compound  case  method  remark  result
fcc-Rh Σ9 ATGB with boundary planes (5 5 11) and (1 1 13) and rotation axis [1-10]  -  r²SCAN  may depend on the cell's size  shortest Rh-Rh distance 2.48 Å
gas-phase dissociative ionization e⁻ + Et2S → CH3CH2S⁺ (rearranged) + C2H5 + 2 e⁻  parent molecule: diethyl sulfide  PBE0-D3(BJ)//ωB97X-D3(BJ)  not checked against measurements  thermochemical threshold energy at 0 K 10.16 eV
slab of Ge(110) whose top-layer atoms are each capped with one H  etch step (*Ge)(*GeH)2GeH + HF(g) → (*GeH)2GeHF + *GeH (HF breaking the Ge-Ge back bond), in-plane cell area of 1.36 nm²  RPBE//r²SCAN+rVV10  not checked against measurements  adsorption energy before reaction (negative if bound) 0.01 eV; reaction energy (from the separated reactants to the product) 0.35 eV
the gas-phase dissociative ionization e⁻ + GeH3(SH) → GeH2(SH) + H⁺ + 2 e⁻  -  PBE0-D3(BJ)//ωB97X-D3(BJ)  not checked against measurements  thermochemical threshold energy at 0 K 16.93 eV
amorphous In-Ga-Zn-O (In:Ga:Zn = 4:2:3)  In atom (neighbours O at 2.06, 2.11, 2.17, 2.20 and 2.29 Å; nearest metal In at 3.18 Å), pristine structure from quench run 5  HSE06 ΔSCF on r²SCAN geometries  not checked against measurements; a learned potential made the glass  core-level In 3d binding-energy shift (relative to its element's mean in the defect-free film) 0.13 eV
WOF4 adsorbate on a hydroxylated α-Al2O3(0001) surface with a bridging OH coverage of 15.3 per nm²  undissociated, 0.73 molecules/nm²  r²SCAN+rVV10  -  net Bader charge on the adsorbate -0.13 e; vacuum level shift on adsorption 0.82 eV
amorphous In-Ga-Zn-O (In:Ga:Zn = 1:1:2)  O atom (bonded to 1 In and 3 Zn; 3.43 Å from the defect) at an O vacancy (charge +2; the missing O was bonded to 2 In and 1 Ga; nearest metals In at 2.2 Å, Ga at 2.5 Å, In at 2.5 Å, Zn at 3.4 Å and In at 3.9 Å)  r²SCAN  not checked against measurements; a learned potential made the glass; includes a lasting rearrangement of the glass; without the cell's charged background, about 0.2 eV higher per unit of positive charge; with the core hole its sign may differ  initial-state O 1s binding-energy shift (relative to its element's mean in the defect-free film) 0.45 eV; initial-state O 1s binding-energy shift (relative to the same atom without the defect) 0.14 eV
F–Ca pair (neutral atoms, isolated)  lowest-lying electronic state obtained  scalar-relativistic r²SCAN  -  highest occupied orbital energy (1.5 Å apart) -3.06 eV; highest occupied orbital energy (1.6 Å apart) -3.21 eV
amorphous In2O3  O atom (bonded to 4 In at 2.10 to 2.23 Å) (the lower in coupling of 2 such), pristine structure from quench run 2  LAK on r²SCAN geometries  such values missed their lab check; a learned potential made the glass  quadrupole coupling C_Q of ¹⁷O -2.74 MHz
aqueous [Sn(NH3)2(OH)(H2O)]⁺  distorted seesaw, singlet  B3LYP-D4/C-PCM with no outer waters  -  shortest bond length from Sn to ammonia 2.347 Å; longest bond length from Sn to ammonia 2.384 Å; bond length from Sn to hydroxide 2.087 Å; bond length from Sn to water 2.786 Å
the reaction Mo(NH2)F* → Mo(NH)F* + H* on Mo/N-terminated β-Mo2N(001)  -  rev-vdW-DF2  the program warned about an electronic state  N-H distance in the transition state (breaking bond) 1.42 Å; magnitude of the transition state's imaginary frequency (rigid slab) 1327 cm-1; net Bader charge on the adsorbate in the transition state -0.71 e; zero-point correction to the forward barrier -0.20 eV
m-HfO2  substitutional As impurity at the O site, 4-coordinate O site, mean O–Hf bond length 2.20 Å, spin-only moments 0 μB (charge +3) and 1 μB (charge +2), charge +2 in a higher-lying local minimum  DD-r²SCAN  it has rearranged away from the named sites; one charge is never the lowest (negative U); such values missed their lab check  emission width at 0 K (electron capture at charge +3) 0.48 eV
amorphous InGaZnO4  Zn atom (bonded to 4 O; 3.33 Å from the defect) at an O vacancy (charge 0; the missing O was bonded to 2 In, 1 Ga and 1 Zn; nearest metals Ga at 1.4 Å, In at 2.0 Å, Zn at 2.5 Å, In at 2.7 Å and Zn at 3.2 Å)  LAK on r²SCAN geometries  such values missed their lab check; a learned potential made the glass  quadrupole coupling C_Q of ⁶⁷Zn 20.0 MHz
aqueous conversion of [Fe(C2H3O3)(H2O)4]²⁺ (octahedral, sextet, ligand bound by 1 alcohol O and 1 carboxyl O, protonated at carboxyl O) to [Fe(C2H4O3)(OH)(H2O)4]²⁺ (octahedral, sextet, ligand bound by 1 carboxyl O, protonated at alcohol O and carboxyl O)  balanced by liquid water; ligand, in any protonation state: glycolate  LC-ωPBE-D3(BJ)/SMD//B3LYP-D4 with no outer waters  not checked against measurements  standard Gibbs energy change at 25 °C 17.1 kJ/mol
amorphous In-Zn-O with In:Zn = 1:3  O atom (bonded to 2 In and 2 Zn; 3.35 Å from the defect) at an O vacancy holding one H (charge +1; as H on metal; the missing O was bonded to 1 In and 3 Zn; nearest metals Zn at 1.9 Å, In at 2.1 Å, Zn at 2.3 Å, Zn at 2.8 Å and Zn at 3.2 Å)  r²SCAN  not checked against measurements; a learned potential made the glass; without the cell's charged background, about 0.2 eV higher per unit of positive charge; with the core hole its sign may differ  initial-state O 1s binding-energy shift (relative to its element's mean in the defect-free film) 0.07 eV; initial-state O 1s binding-energy shift (relative to the same atom without the defect) -0.12 eV
Pca2_1 Hf0.5Zr0.5O2 (101) slab in vacuum (8 cation layers)  polar axis c, Hf and Zr in alternate planes, at -1.5% biaxial strain, with 1 × (OH⁻ added on the positive face and H⁺ added on the negative face) per 36 Å² cell  one-shot HSE06 on r²SCAN+rVV10 orbitals and geometries  this method missed its lab check; sensitive to the arrangement of H; the k-mesh can miss a band edge  ionisation energy (from the bulk band edge, polarization's positive face) 7.05 eV; ionisation energy (from the bulk band edge, polarization's negative face) 7.01 eV